DFT results

DFT (r2SCAN) predicts that amorphous Ta50N32O18 (spin-unpolarized, bonds defined by d ≤ r_cov(A) + r_cov(B) + 0.45 Å) (remark: a learned potential made the glass) has a mean number of Ta nearest neighbours per N atom of 4.98, a mean number of Ta nearest neighbours per O atom of 3.62, a mean number of N nearest neighbours per Ta atom of 3.20, a mean number of O nearest neighbours per Ta atom of 1.29 and an average Ta–Ta coordination number of 10.62.